Calculated properties

TaC (Fm-3m), Pt migration by the vacancy mechanism, on C's site, paired with a vacancy of C / PBEsol on r2SCAN geometries (remark: not checked against measurements) / solute-vacancy binding energy (positive if they attract) 0.13 eV
reaction 2 TaCl5(g) + 6 [Al(CH3)2Cl]2(g) → Ta2Al(s) + 11 Al(CH3)Cl2(g) + 13 CH3(g) / r2SCAN+rVV10//rev-vdW-DF2 (remark: this method missed its lab check, putting depositions too far uphill) / electronic reaction energy 26.83 eV / reaction free energy with each gas at 1 bar (200 °C) 13.39 eV / reaction free energy with each gas at 1 bar (300 °C) 10.94 eV / reaction free energy with each gas at 1 bar (400 °C) 8.51 eV
the aqueous equilibrium [GeCl3(OH)2]⁻ + Cl⁻ + H⁺ ⇌ [GeCl4(OH)(H2O)]⁻ / PBE0-D3(BJ)/SMD//B3LYP-D4 with no outer waters and a literature proton hydration energy (remark: not checked against measurements, and ωB97M-V/SMD's mean absolute error on binding constants is 8.1 log units) / log10 of the equilibrium constant at 25 °C -0.3
the gas-phase reaction MoO2(acac)2 → MoO(acac)2 + O, acac: acetylacetonato / a collision-limit estimate on PBE0-D3(BJ) (remark: not checked against measurements; a ground state's spin is unsure) / log10 of an upper bound on the high-pressure rate constant in s⁻¹ (200 °C) -39.0 / log10 of an upper bound on the high-pressure rate constant in s⁻¹ (300 °C) -29.2 / log10 of an upper bound on the high-pressure rate constant in s⁻¹ (400 °C) -22.3
tetragonal zirconium(IV) oxide, F replacing O (F_O), atoms exchanged with reservoirs of the pure elements / HSE06 (remark: not checked against measurements) / formation energy with Fermi level in mid gap -1.30 eV / most stable charge with Fermi level in mid gap 1 e / formation energy with Fermi level at valence band top (charge +1) -4.17 eV / formation energy with Fermi level at valence band top (charge -1) 6.66 eV
an isolated pair of neutral He and Cr atoms, lowest electronic state found, classical scattering by the repulsive part of the potential, by centre-of-mass energy / scalar-relativistic LDA (remark: not checked against measurements) / momentum-transfer cross section (at 100 eV) 1.20 Å² / momentum-transfer cross section (at 300 eV) 0.565 Å² / momentum-transfer cross section (at 1000 eV) 0.219 Å² / momentum-transfer cross section (at 3000 eV) 0.0720 Å²
the reaction SiHN(C(CH3)(NCH3))(CH3)* → Me-amd* + SiH* on Cu(111), Me-amd: N,N'-dimethylacetamidinate / rev-vdW-DF2 / N-Si distance in the transition state (breaking bond) 2.84 Å / magnitude of the transition state's imaginary frequency (rigid slab) 46 cm-1 / net Bader charge on the adsorbate in the transition state -0.15 e / zero-point correction to the forward barrier -0.04 eV
bare Ru(0001), reaction RuO4 → RuO3* + O* at a full inhibitor layer of trichloro(propyl)silane (bound by Si(nPr)Cl3 → SiC3H7Cl* + 2 Cl*; 1.3 per nm²), less one molecule per cell,, 1.57 nm² cell, gas at 10 Pa / transition-state theory on optB88-vdW//r2SCAN+rVV10 (remark: not checked against measurements; from a constrained structure, not a true saddle; its electronic state is in doubt; with estimated vibrations) / log10 of the net rate per site in s⁻¹, ignoring competing reactions (150 °C) 4.3 / log10 of the net rate per site in s⁻¹, ignoring competing reactions (250 °C) 4.2 / log10 of the net rate per site in s⁻¹, ignoring competing reactions (350 °C) 4.1
non-crystalline InGaZnO₄ formed by cooling at 270 kelvin per picosecond, O atom (bonded to 1 In, 1 Ga and 1 Zn; 3.27 Å from the defect) at an O vacancy (charge 0; the missing O was bonded to 2 In and 1 Ga; nearest metals Ga at 1.7 Å, In at 2.0 Å, In at 2.5 Å, Zn at 2.9 Å and In at 3.0 Å) / r²SCAN (remark: not checked against measurements; a learned potential made the glass; with the core hole its sign may differ) / initial-state O 1s binding-energy shift (relative to its element's mean in the defect-free film) 0.17 eV / initial-state O 1s binding-energy shift (relative to the same atom without the defect) -0.07 eV
Ir(111), with a quarter layer of O in fcc hollows (2×2), surface Ir atom (bonded to O and 9 Ir, and to O of the adsorbate; 1.1 Å below the adsorbate-free surface's top heavy atom; one of 2 alike) beside intact adsorbed O3, coverage 0.98 per nm² / PBEsol ΔSCF on r2SCAN+rVV10 geometries (remark: at best metastable, as a reacted form is lower) / core-level Ir 4f7/2 binding energy (from the Fermi level, calibrated to one measured line) 60.98 eV / core-level Ir 4f7/2 binding-energy shift (relative to the substrate's own line) 0.17 eV
short-circuited TiN(111)/Al₀.₆₇Sc₀.₃₃N(0001)/TiN(111) capacitor with a wurtzite film and Ti-terminated electrodes, single-domain film of 6 cation layers, zigzag-chain ordering of the minority cation, abrupt interfaces, rocksalt TiN coherently strained to the film / r2SCAN+rVV10 (remark: this method missed its lab check; the electrode is strained by up to 5.6%; the film is so thin that its interfaces distort its middle; includes any change in the interface's bonding) / change in the electron barrier on polarization switching (pointing away from the electrode minus toward it) -1.38 eV / change in the electron barrier on polarization switching (pointing away from the electrode minus toward it, scaled to a thick film) -1.24 eV / effective screening length -0.052 Å
gas-phase dissociative electron attachment e⁻ + GeMe3(NH2) → GeMe2(NH2)⁻ + CH3 / CCSD(T)//ωB97X-D3(BJ) (remark: not checked against measurements) / thermochemical threshold energy at 0 K 2.10 eV